{"compound": "ordered Sn0.5Ge0.5", "space_group": "Imm2, orthorhombic", "method": "r²SCAN", "atomic volume [A^3/atom]": 29}
{"compound": "Pb2Ni3Pt3", "space_group": "P-4m2, tetragonal", "method": "vdW-DF-C09", "remark": "doubtful", "DOS within ~0.2 eV of EF [states/eV per atom]": 0.386}
{"compound": "NaSbF6", "space_group": "Fm-3m", "method": "PBE0@PBE", "computed minimum direct band gap [eV]": 8.329}
{"compound": "NbYSi2", "space_group": "Pmc2_1, orthorhombic", "method": "PBE", "atomic volume [A^3/atom]": 18}
{"compound": "Co2MnB", "space_group": "Pnma, orthorhombic", "method": "MACE-MPA-0 (machine-learned potential)", "lowest zone-center optical phonon frequency (negative if imaginary) [cm^-1]": 111.8}
{"compound": "FeMnSi", "space_group": "P6_3/mmc, hexagonal", "system": "on the lattice of MnFeGe", "method": "PBE", "DOS within ~0.2 eV of EF [states/eV per atom]": 0.699, "spin polarization near EF [%]": -7.55, "highest spin magnetic moment among all atomic sites [μ_B]": 2.342}
{"compound": "Al3TiO6", "space_group": "R3, rhombohedral", "system": "+0.75% biaxial strain in the (0001) plane", "method": "rev-vdW-DF2", "net spin moment [μB per atom]": 0.1}
{"compound": "AlScGaInO6", "space_group": "Cm, monoclinic", "system": "-1.2% biaxial strain in the (001) plane", "method": "PBEsol", "longest O bond length in the first coordination shell [Å]": 2.057, "strain perpendicular to the (001) plane [%]": 0.833}